orthorhombic AgIn2SbTe2 (space group Cmc21) (300 K) was studied in r2SCAN+rVV10, where its size of cubic forces relative to harmonic forces in per cent for classical thermal motion equals 24, its 4ph percentage of the scattering rate of heat-carrying modes equals 25 and its Wigner coherence term as a percentage of total κ_L equals 7.

Within r2SCAN, orthorhombic zinc tin oxide Zn2SnO4 (space group Cmmm) is found to have a Zn root mean square displacement (1D RMSD) at 0 K of 0.043 Å, a Sn root mean square displacement (1D RMSD) at 0 K of 0.031 Å and an O root mean square displacement (1D RMSD) at 0 K of 0.055 Å.

Within r2SCAN+U, tetragonal zinc nickel oxide ZnNi2O4 (space group I41/a) (600 K) is found to have a lattice thermal conductivity along the a axis of 9.2 W/mK, a lattice thermal conductivity along the b axis of 9.2 W/mK and a κ_L along c of 10 W/mK.

Within HSE06 + spin-orbit coupling, p-type transport in rhombohedral strontium gallium phosphide SrGa2P2 (space group R-3m) is found to have a thermoelectric power (TEP) at 900 K with doping of 1e+18 per cubic centimetre of 154 uV/K, a thermoelectric power (TEP) at 900 K with doping of 1e+19 per cubic centimetre of 243 uV/K and a thermoelectric power (TEP) at 900 K with doping of 1e+20 per cubic centimetre of 103 uV/K.